Task: estimate the r²SCAN with spin–orbit coupling result for Ba2CaWO6 (I4/m).
Answer: valence-band spin splitting 0.00 meV, spin-splitting parameter α of the valence band 0.00 eV Å, spin-splitting energy ΔE (CB) 0.00 meV and conduction-band spin-splitting constant α 0.00 eV Å

Task: estimate the DFT-r2SCAN result for MoSc (P4/nmm).
Answer: absorption cross section per particle volume (C_abs/V) for a small sphere immersed in water, 400 to 700 nm 12 μm²/μm³ and absorption cross section per particle volume (C_abs/V) for a small sphere immersed in water, 700 to 1350 nm 4.4 μm²/μm³

Task: estimate the r²SCAN+U result for KFe4P3O12 (P2_1/c).
Answer: hull distance 3 meV atom⁻¹ and mass per unit volume 3.56 g/cm³

Task: estimate the r²SCAN+rVV10 result for Ac2GeCl2 (P-3m1).
Answer: d_NN(Ac–Cl) 3.07 Å and d_NN(Ac–Ge) 3.22 Å

Task: estimate the r²SCAN+rVV10 result for ZnF2·2H2O (C2/m).
Answer: Zn 3d orbital occupancy per atom 10, occupied Zn 3d band center relative to the valence band maximum -2.90 eV, O 2p orbital occupancy per atom 5.1, occupied O 2p band center relative to the valence band maximum -3.37 eV, H 1s orbital occupancy per atom 0.3 and occupied H 1s band center relative to the valence band maximum -6.54 eV

Task: estimate the DFT-r2SCAN result for Zn2CdMg2S5 (I-4m2).
Answer: bulk modulus 67 GPa

Task: estimate the DFT-r2SCAN result for LaNi9Si2 (I41/amd) (remark: metallic, and in good metals electrons carry most of the heat).
Answer: ratio of bulk modulus to shear modulus 2.22, longitudinal wave speed c_L 5.94 km/s, transverse sound velocity 3.15 km/s, v_m 3.52 km/s, Debye temperature θ_D 454 K and minimum phonon thermal conductivity 1.3 W/mK

Q: What does r²SCAN+rVV10 give for ZnPt(NH3)4(C2O4)2·4H2O (Immm)?
A: The effective mass of holes in the b direction is 3.0 m_e.

Q: What does DFT-r2SCAN give for Rh2Ni9Co (P4/mmm)?
A: The μ_Co is 2.05 μ_B and the μ_Rh is 0.82 μ_B.

Q: What does r²SCAN+U give for CoReO4 (Cmmm)?
A: The DOS effective mass m_d* of the conduction band is 2.1 m_e, the effective density of states in the conduction band at 300 K is 7.6e+19 cm^-3, the energy separation to the next conduction band of the same spin is 0.00 eV, the m_h* is 1.3 m_e, the density of states effective mass of holes is 4.4 m_e and the effective DOS N_v (T = 300 K) is 2.3e+20 cm^-3.

Q: What does r²SCAN+rVV10 give for In4CdAs4S (R3m)?
A: The stiffness matrix element C11 is 102 GPa, the stiffness matrix element C12 is 42.3 GPa, the stiffness matrix element C13 is 35.8 GPa, the stiffness matrix element C33 is 107 GPa, the stiffness matrix element C44 is 22.1 GPa and the stiffness matrix element C14 is -9.1 GPa.

Q: What does DFT-r2SCAN give for Sr3Ga4O9 (P-1)?
A: The d_NN(Ga–O) is 1.81 Å and the d_NN(Sr–O) is 2.39 Å.

Q: What does r²SCAN shifted to the HSE06 gap give for Sc2SrSi3O10 (P2_1/m)?
A: The long-wavelength refractive index is 1.73, the high-frequency relative permittivity is 2.98, the real part of the complex refractive index at 589 nm is 1.75, the long-wavelength refractive-index anisotropy is 0.038, the birefringence at a wavelength of 589 nm is 0.041 and the Abbe's number is 59.

Task: estimate the DFT-r2SCAN result for InZn4Ag5 (P4/mmm).
Answer: imaginary part of the interband dielectric function at 3 eV 8.1 and imaginary part of the interband dielectric function at 5 eV 2.8

Q: What does r²SCAN+rVV10 give for C2H8Co2O8P2 (P2_1/c)?
A: The DOS effective mass m_d* of the conduction band is 23 m_e, the effective density of states in the conduction band at 300 K is 2.8e+21 cm^-3, the energy separation to the next conduction band of the same spin is 0.00 eV, the m_h* is 6.6 m_e, the density of states effective mass of holes is 7.5 m_e and the effective DOS N_v (T = 300 K) is 5.2e+20 cm^-3.

Q: What does r²SCAN+rVV10 give for HgPb3O3 (R-3)?
A: The average partial charge on lead by Bader partitioning is 1.25 e, the average partial charge on mercury by Bader partitioning is -0.07 e and the average partial charge on oxygen by Bader partitioning is -1.22 e.

Task: estimate the r²SCAN+rVV10 result for Ga2MgS4 (R-3m).
Answer: electric field gradient V_zz at Mg -0.113 ×10²¹ V/m², (V_xx − V_yy)/V_zz at the Mg site 0.00, size of the Mg NMR quadrupolar coupling C_Q 0.546 MHz, highest pure quadrupole resonance frequency of magnesium 0.164 MHz, electric field gradient V_zz at Ga -7.09 ×10²¹ V/m² and (V_xx − V_yy)/V_zz at the Ga site 0.00

Task: estimate the DFT-r2SCAN result for Zn6IrZr2 (P-3m1).
Answer: width of the hyperbolic frequency range 0.00 eV and mean imaginary dielectric constant ε₂ due to interband transitions at wavelengths of 800 to 2500 nm 51

Task: estimate the DFT-r2SCAN result for Cu4Ni2Hf3 (P-62m).
Answer: ρ × λ (worst axis) 22.9 ×10⁻¹⁶ Ω m²

Task: estimate the r²SCAN+rVV10 result for Pb2IBrF2 (P4mm).
Answer: effective mass of electrons 0.39 m_e

Q: What does DFT-HSE06 give for Y2O2Te (P6_3/mmc)?
A: The calculated bandgap energy is 1.50 eV.

Q: What does DFT-r2SCAN give for CoSbP (Pbca)?
A: The Co 3d orbital occupancy per atom is 8.0, the occupied Co 3d band center relative to the valence band maximum is -1.96 eV, the Sb 5s orbital occupancy per atom is 1.7, the occupied Sb 5s band center relative to the valence band maximum is -9.11 eV, the Sb 5p orbital occupancy per atom is 3.2 and the occupied Sb 5p band center relative to the valence band maximum is -3.42 eV.

Q: What does r²SCAN+rVV10 give for Ca2GeI6 (P-31m)?
A: The DOS effective mass m_d* of the conduction band is 7.0 m_e, the effective density of states in the conduction band at 300 K is 4.6e+20 cm^-3, the energy separation between the two lowest conduction bands is 0.00 eV, the m_h* is 1.4 m_e, the density of states effective mass of holes is 1.8 m_e and the effective DOS N_v (T = 300 K) is 5.9e+19 cm^-3.

Task: estimate the DFT-r2SCAN result for Ca3Hf2ZrAs6 (C2/m).
Answer: ρ × λ (worst axis) 88.3 ×10⁻¹⁶ Ω m²

Q: What does r²SCAN+rVV10 give for MgRb2GeBr6 (Fm-3m)?
A: The hull distance is 41 meV atom⁻¹, the cohesive energy per atom is 3.12 eV/atom and the mass per unit volume is 3.96 g/cm³.

Q: What does DFT-r2SCAN give for SrMg4Pd2 (P42/mnm)?
A: The stiffness matrix element C11 is 74.5 GPa, the stiffness matrix element C12 is 39.3 GPa, the stiffness matrix element C13 is 44.7 GPa, the stiffness matrix element C33 is 84.2 GPa, the stiffness matrix element C44 is 28.9 GPa and the stiffness matrix element C66 is 23.9 GPa.

Task: estimate the r²SCAN+rVV10 shifted to the HSE06 gap result for CuKTe (P-6m2).
Answer: index of refraction at 589 nm for light polarized perpendicular to the c-axis 3.08 and n_c(589 nm) 2.17

Task: estimate the r²SCAN+rVV10 result for Ag2Te2S5 (Ima2).
Answer: hull distance 60 meV atom⁻¹, cohesive energy per atom 2.97 eV/atom, mass per unit volume 4.73 g/cm³ and formation enthalpy with spin-orbit coupling 0.005 eV/atom

Task: estimate the DFT-r2SCAN result for Sn2Ag3La2 (C2/m).
Answer: elastic shear modulus 22.7 GPa, modulus of elasticity in tension 61.2 GPa, Poisson's ratio 0.35, mass per unit volume 7.84 g/cm³, K 66.0 GPa and universal anisotropy factor A_U 1.1

Task: estimate the DFT-r2SCAN result for GaTa2C (R3m).
Answer: avg. Bader vol. (Ta) 13.9 Å3, avg. Bader vol. (Ga) 18.1 Å3 and avg. Bader vol. (C) 10.7 Å3

Task: estimate the DFT-r2SCAN result for Sn-119 Mossbauer data on Sn3Pd2Ca3 (C2/m).
Answer: average isomer shift relative to CaSnO3 or SnO2 2.03 mm/s

Task: estimate the r²SCAN+rVV10 result for TlFr3As (Cmcm).
Answer: imaginary part of the interband dielectric function at 3 eV 6.1 and imaginary part of the interband dielectric function at 5 eV 2.2